DFT results

Crystal  Space group  System  Functional  Remark  Result
perovskite-phase CaHfO₃  -  epitaxial (110) film, 0% in-plane biaxial strain, P-1 symmetry, axes apc ≤ bpc  LDA  the same calculation in PBEsol on the r2SCAN+rVV10 structure missed its lab check  ε∞ along a 4.42; ε∞ along b 4.50; ε∞ along c 4.50
electron-impact polar dissociation of P(CF₃) gas to P⁻ + CF₃⁺  -  -  ωB97M-V//ωB97X-D3(BJ)  not checked against measurements  minimum energy thermochemically required for the reaction at 0 K 10.86 eV
the reaction CH2CHCH(CH2)O* → CH2CHCHCH2* + O* on Ir(111)  -  -  optB88-vdW//rev-vdW-DF2  not checked against measurements  ΔE of reaction with adsorbates at infinite separation -0.39 eV
the reaction CHC(O)CHCO* + O* → CC(O)CHCO* + OH* on Ru(10-11)  -  -  optB88-vdW//rev-vdW-DF2  not checked against measurements  ΔE of reaction with adsorbates at infinite separation 0.27 eV
H-passivated Si(100)-2×1 with each dimer atom bonded to one H  -  reaction Si-H* + Ru(C6H6)(chd) → Si-Ru(chd)(C6H6·H)* (Ru(C6H6)(chd) = (benzene)(1,3-cyclohexadiene)ruthenium), surface cell area 1.18 nm², p = 10 Pa  transition-state theory on HSE06-D3(BJ)//r2SCAN+rVV10  r2SCAN+rVV10 missed its lab check on sticking probabilities; a higher saddle may lie on the way; a lower path may exist; an unconfirmed saddle  Arrhenius activation energy of the surface reaction starting from the adsorbed state at 250 °C 0.82 eV; lg(k/s⁻¹) for the reaction starting from the adsorbed state, 250 °C 4.8; log10 of the rate constant of the reverse reaction in s⁻¹ at 250 °C 6.7; lg(rf / s⁻¹) per site, reverse reaction excluded, T = 250 °C -2.5
the reaction Rh(EtCp)(cod)* → Rh(cyclo[CH2CH2CHCHCH2CHCHCH])(EtCp)* + H* on Rh(211)  -  cod: 1,5-cyclooctadiene  rev-vdW-DF2  this method missed its lab check; the barrier may be far too high, as the path may not begin at the reactant's lowest pose  Ea from the adsorbed reactant 0.70 eV; ETS relative to the gas-phase reactant -2.55 eV
hydroxyl-covered monoclinic HfO₂(001) with 7.6 bridged OH groups per nm²  -  band of the bend of OH bonded to three Hf (mixed with the bend of OH bonded to two Hf; antisymmetric Hf-O stretch of O bonded to three Hf; the lower in wavenumber of 2 such; one mode per cell) at the reacting site after the step O-H* + HfCl4 → O-HfCl3* + HCl, 1.1 nm² surface cell  r2SCAN+rVV10  such values missed their lab check in r2SCAN+rVV10; the product may have lower forms; less sure, as it couples to atoms that were held  harmonic vibrational frequency 569 cm-1
B(OH)F-OSi(OH)₃ + HF + H₃O⁺ reaction in water (B-O cleavage, borosilicate glass cluster model)  -  with 3 extra water molecules treated explicitly, 1 mol L⁻¹ preassembled etchant, via an associative pathway  LC-ωPBE-D3(BJ)/SMD//B3LYP-D4  this method missed its lab check; the change with temperature is unreliable; rough, as its top isn't a saddle  per-bond log10 TST rate (rate in s⁻¹) for 1 M preassociated etchant at T = 80 °C 5.3
bare Cu(111) surface relative to amorphous SiO₂ with 4.1 OH nm⁻²  -  initial uptake of tetrakis(tert-butoxo)hafnium after the inhibitor butylphosphonic acid (100 Pa; a full layer wherever it stays), precursor pressure of 10 Pa  transition-state theory on r2SCAN+rVV10 (no better than guessing on published processes)  this method missed its lab check on sticking probabilities; first steps on ideal surfaces, not a film's selectivity; one patch of a glass that a learned potential made; the slab has a lower form; this approach missed its lab check on selectivity; uptake on Cu(111) is rough; uptake on SiO2 is rough  decadic logarithm of the uptake rate ratio r(Cu(111))/r(SiO₂) at 150 °C -37.5; decadic logarithm of the uptake rate ratio r(Cu(111))/r(SiO₂) at 250 °C -29.8; decadic logarithm of the uptake rate ratio r(Cu(111))/r(SiO₂) at 350 °C -24.5
single Co atom on suspended single-layer InSe with one V_Se in the top face  -  adsorbed from above, 63-atom sheet supercell  HSE06+rVV10 on r2SCAN+rVV10 geometries  -  highest occupied level relative to vacuum on the atom side -5.45 eV; E_LUMO vs. vacuum level on the side with the atom -4.43 eV
amorphous oxide of Ga and Zn in the atomic ratio 1:2  -  Ga atom (bonded to 4 O at 1.82 to 1.86 Å), defect-free quenched configuration #2  LAK on r2SCAN geometries  such values missed their lab check; a learned potential made the glass  ⁷¹Ga QCC (C_Q) 7.6 MHz
HfBe₂  No. 191  DFT-r2SCAN optimised crystal structure  LAK  the lattice has imaginary phonons at 295 K in one or more functionals  G/A (ballistic) across (0001) 0.909 ×10¹⁵ S/m²; G/A (ballistic) across (10-10) 0.760 ×10¹⁵ S/m²; G/A (ballistic) across (11-20) 0.776 ×10¹⁵ S/m²; G/A (ballistic) across (10-11) 0.894 ×10¹⁵ S/m²
a-Si₃N₄ with 4.3 NH₂/nm² and 4.3 NH/nm²  -  MoCl5 adsorbed on a full inhibitor layer of trichloro(propyl)silane (bound by Si(nPr)Cl3 + H* → SiC3H7Cl2* + HCl; 2.6 per nm²), surface cell area 1.16 nm²  transition-state theory on rev-vdW-DF2//r2SCAN+rVV10  not checked against measurements; one patch of a glass that a learned potential made; the slab has a lower form; with estimated vibrations  Arrhenius activation energy of molecular desorption at 400 °C 0.53 eV; log10 of the molecular desorption rate constant in s⁻¹ at 250 °C 11.4; log10 of the molecular desorption rate constant in s⁻¹ at 400 °C 12.6
a free-standing (011) film of 7 cation layers cut from monoclinic (P21/c) ZrO2  -  bare  r2SCAN+rVV10  not checked against measurements  avg. O bond length (O CN = 2, lower-E_vac side) 1.98 Å; average Bader charge of O bonded to 2 cations at the surface with the lower vacuum level -1.21 e; avg. O bond length (O CN = 3, lower-E_vac side) 2.14 Å; average Bader charge of O bonded to 3 cations at the surface with the lower vacuum level -1.33 e
amorphous In-Ga-Zn oxide (In:Ga:Zn = 2:3:1)  -  Zn atom (bonded to 4 O; 2.14 Å from the defect) at an O vacancy (charge 0; the missing O was bonded to 2 In, 1 Ga and 1 Zn; nearest metals Ga at 1.6 Å, In at 1.7 Å, Zn at 2.1 Å, In at 2.5 Å and In at 3.5 Å)  r2SCAN  such values missed their lab check; a learned potential made the glass  QCC C_Q for Zn-67 32.1 MHz; quadrupole asymmetry parameter η 0.62
SiO₂ on the polar planes of SiC (4H polytype, model 3)  -  O atom (bonded to 2 Si at 1.60 to 1.67 Å with an angle of 148°; 3.4 Å from the defect's centre; 1.6 Å into the amorphous SiO2 from the interface at the C face (000-1) of 4H-SiC) at interstitial C (charge -1; spin moment 1 μB; 0.4 Å into the amorphous SiO2 from the interface at the C face (000-1) of 4H-SiC) in a stack  PBEsol ΔSCF on HSE06 geometries  atoms' shifts narrowly missed their lab check; one small model of the interface; the mean of any spin-split line; a lower structure may be missing  O 1s binding energy shift relative to the average inside the defect-free amorphous SiO₂ -1.81 eV